We ran r²SCAN on interstitial hydrogen in low-density amorphous InGaZnO4 (5.53 g/cm³) (averaged over all O with 2 Ga and 1 Zn nearest neighbours) (remark: a learned potential made the glass; not checked against measurements) and found that its energy relative to the average O site (charge +1) is 0.10 eV.